transition-state theory on optB88-vdW//r²SCAN+rVV10 gives the reaction [C2H3O2]* + HfCpCl3 → Cl* + [C2H3O2]Hf(C5H5)Cl2 (HfCpCl3 = trichloro(cyclopentadienyl)hafnium) at a full inhibitor layer of acetic acid (bound by AcOH + NH2* → C2H3O2* + NH3; 4.3 per nm²) on a-Si₃N₄ slab terminated by NH₂ (4.3 nm⁻²) and NH (4.3 nm⁻²) (surface cell area 1.16 nm², p = 10 Pa) (remark: not checked against measurements; from a constrained structure, not a true saddle; its edge-sharing tetrahedra may be unusually reactive; one patch of a glass that a learned potential made; the slab has a lower form; the true top may be higher; with estimated vibrations) a log10 of the net rate per site in s⁻¹ at 150 °C, ignoring competing reactions of -6.8, a log10 of the net rate per site in s⁻¹ at 250 °C, ignoring competing reactions of -6.2 and a log10 of the net rate per site in s⁻¹ at 350 °C, ignoring competing reactions of -5.8.
transition-state theory on HSE06-D3(BJ)//r²SCAN+rVV10 gives the reaction O-H* + Ru(EtCp)2 → O-Ru(EtCp)* + EtCpH (Ru(EtCp)2 = bis(ethylcyclopentadienyl)ruthenium) at a full inhibitor layer of 2,2,6,6-tetramethyl-3,5-heptanedione (enol) (bound by Hthd + OH* → C11H19O2* + H2O; 1.4 per nm²), less one molecule per cell, on amorphous SiO₂ with 4.1×10¹⁴ OH/cm² (surface cell area 1.45 nm², p = 10 Pa) (remark: not checked against measurements; one patch of a glass that a learned potential made; the product can fall back, so it assumes a further step that takes 1 s; the slab has a lower form; with estimated vibrations) a log10 of the net rate per site in s⁻¹ at 150 °C, ignoring competing reactions of -12.9, a log10 of the net rate per site in s⁻¹ at 250 °C, ignoring competing reactions of -13.2 and a log10 of the net rate per site in s⁻¹ at 350 °C, ignoring competing reactions of -12.9.
transition-state theory on optB88-vdW//r²SCAN+rVV10 gives the reaction [C4H9S]* + HfI4 → I* + [C4H9S]HfI3 at a full inhibitor layer of butanethiol (bound by BuSH → C4H9S* + ½ H2; 5.7 per nm²) on clean ruthenium (0001) surface (surface cell area 1.57 nm², p = 10 Pa) (remark: not checked against measurements; a higher saddle may lie on the way; an inhibitor lifts off the surface, over an unknown barrier; from a constrained structure, not a true saddle; includes a rearrangement of the surface; the separated products may be too high; the top may be a constrained point on the way into the layer; with estimated vibrations) a log10 of the net rate per site in s⁻¹ at 150 °C, ignoring competing reactions of -27.9, a log10 of the net rate per site in s⁻¹ at 250 °C, ignoring competing reactions of -22.9 and a log10 of the net rate per site in s⁻¹ at 350 °C, ignoring competing reactions of -19.5.
transition-state theory on optB88-vdW//r²SCAN+rVV10 gives the reaction [C6H6N]* + WF6 → F* + [C6H6N]WF5 at a full inhibitor layer of aniline (bound by aniline + OH* → C6H6N* + H2O; 4.5 per nm²), less one molecule per cell, on amorphous Al₂O₃ with 7.2×10¹⁴ OH/cm² (surface cell area 1.11 nm², p = 10 Pa) (remark: not checked against measurements; from a constrained structure, not a true saddle; one patch of a glass that a learned potential made; the slab has a lower form; with estimated vibrations) a log10 of the net rate per site in s⁻¹ at 250 °C, ignoring competing reactions of -6.9, a log10 of the net rate per site in s⁻¹ at 400 °C, ignoring competing reactions of -5.5 and a log10 of the net rate per site in s⁻¹ at 550 °C, ignoring competing reactions of -4.6.
transition-state theory on rev-vdW-DF2//r²SCAN+rVV10 gives the reaction Hf(NMe2)4 → HfC8H24N4(H)* (in which the surface's O-H bond parts, with what it took from the surface in brackets; Hf(NMe2)4 = tetrakis(dimethylamido)hafnium) at a full inhibitor layer of trichloro(propyl)silane (bound by Si(nPr)Cl3 + H* → SiC3H7Cl2* + HCl; 2.5 per nm²), less one molecule per cell, on amorphous HfO2 with 6.7 OH per nm² (1.19 nm² cell, gas at 10 Pa) (remark: not checked against measurements; a product has no bond to the surface, and might desorb; one patch of a glass that a learned potential made; the product can fall back, so it assumes a further step that takes 1 s; with estimated vibrations) a log10 of the net rate per site in s⁻¹ at 150 °C, ignoring competing reactions of -12.2, a log10 of the net rate per site in s⁻¹ at 250 °C, ignoring competing reactions of -13.9 and a log10 of the net rate per site in s⁻¹ at 350 °C, ignoring competing reactions of -15.0.